Computed values

Calculations on As and Ta on each other's sites in TaAs (I41md) (charge: 0) with r2SCAN meta-GGA yield an energy to exchange two nearby atoms of 6.01 eV.